Calculated properties

CoLa3Ge3 (C2/m, no. 12) | DFT (r2SCAN) | avg. Bader vol. (La): 24.9 Å³ | avg. Bader vol. (Co): 16.6 Å³ | avg. Bader vol. (Ge): 26.7 Å³
FeCm3O6 (Cmc21, no. 36) | r2SCAN+U | avg. Bader vol. (Fe): 10.2 Å³ | mean Bader volume per curium atom: 17.2 Å³ | avg. Bader vol. (O): 14.0 Å³